Calculated properties

With HSE, we obtain for AgCd (R-3m, No. 166) a density of states within about 0.2 eV of the Fermi energy of 0.249 states/eV per atom.
With vdW-DF3-opt2, we obtain for ZnCuY2As2O2 (P-4m2, No. 115) ((110) biaxial strain, ε = +2.4%) a density of states within about 0.2 eV of the Fermi energy of 0.181 states/eV per atom.
Calculations on Ag2Zn3 (P-3m1) with r2SCAN+SOC yield a density of states within about 0.2 eV of the Fermi energy of 0.338 states/eV per atom.
With DFT-LDA, we obtain for SnRh2Ba (R-3m, No. 166) (ε_[0001] = -0.75%, uniaxial) a density of states within about 0.2 eV of the Fermi energy of 0.719 states/eV per atom and an average Fermi velocity of 4.279 10⁵ m/s.
Calculations on SnInRhBa (R3m, No. 160) with rev-vdW-DF2 yield a density of states within about 0.2 eV of the Fermi energy of 0.791 states/eV per atom and an average Fermi velocity of 3.925 10⁵ m/s.
Calculations on Al3Mn4Ge (P4/mmm, No. 123) with AM05 yield a density of states within about 0.2 eV of the Fermi energy of 0.915 states/eV per atom, a near-EF spin polarization of -76.39 % and a highest spin moment of any atom of 1.854 Bohr magnetons.
With HISS, we obtain for Sn4CuPd2 (R-3m, No. 166) (remark: doubtful) a density of states within about 0.2 eV of the Fermi energy of 0.273 states/eV per atom.
With r2SCAN+SOC, we obtain for A15 SnV3 (biaxially strained by +1% in the (001) plane, cell otherwise fixed) a density of states within about 0.2 eV of the Fermi energy of 1.408 states/eV per atom, an energy relative to the unstrained structure of 3.610 meV/atom and a ⟨σ∥⟩ (tension positive) of 3.755 GPa.
With vdW-DF3-opt1, we obtain for Sr2O5I (C2, No. 5) a density of states within about 0.2 eV of the Fermi energy of 0.399 states/eV per atom.
With mBEEF, we obtain for SnGaTi4 (P-6m2, No. 187) ((11-20) biaxial strain, ε = -4.5%) a density of states within about 0.2 eV of the Fermi energy of 0.856 states/eV per atom, an energy relative to the unstrained structure of 71.71 meV/atom and a ⟨σ∥⟩ (tension positive) of -14.63 GPa.
Calculations on NiAs-type SnCu (P63/mmc) with rMS-RPBEl yield a density of states within about 0.2 eV of the Fermi energy of 0.326 states/eV per atom and an average Fermi velocity of 11.70 10⁵ m/s.
Calculations on Ni2PtMn (P4/mmm) with SCAN yield a density of states within about 0.2 eV of the Fermi energy of 0.496 states/eV per atom, an average Fermi velocity of 4.717 10⁵ m/s, a near-EF spin polarization of -10.12 % and a highest spin moment of any atom of 3.764 Bohr magnetons.